Simulation summary

compound & symmetry & system & functional & remark & result \\
\hline
diamond (C) & - & substitutional Cd (Cd(C)), total magnetic moment 3 μB for q = +1 and 2 μB for q = 0 & DD-r²SCAN & - & transition level above valence band (+1/0) 1.80 eV; transition level below conduction band (+1/0) 3.79 eV \\
wurtzite GaN & P63mc & Ca–Mg defect pair (Ca(Ga)–Mg(Ga)), charge-state-specific ground-state geometry & r2SCAN meta-GGA & the pair may not be bound; not checked against measurements & transition level above valence band (-1/-2) 0.86 eV; pressure coefficient of the transition level's height above the valence band (-1/-2) 5 meV/GPa; pressure coefficient of the transition level's depth below the conduction band (-1/-2) 31 meV/GPa \\
galena (PbS) & Fm-3m & Cr interstitial (Cr(i)) & HSE06 hybrid DFT & a lower state may be missing; spin-orbit coupling matters here, and is left out; less sure for a partly filled d or f shell; this method missed its lab check & transition level above valence band (+2/+1) 0.39 eV; transition level below conduction band (+2/+1) 0.42 eV \\
Aurivillius-phase Ta2Bi2SrO9 & Cmc21 & substitutional Pt on the Ta site (Pt(Ta)) & r²SCAN with HSE06 band edges & spin-orbit coupling matters here, and is left out; less sure for a partly filled d or f shell; the carriers may be the host's own; a charge may not be stable; the host's gap is unsure & transition level above valence band (+4/+1) 0.63 eV; transition level below conduction band (+4/+1) 3.13 eV \\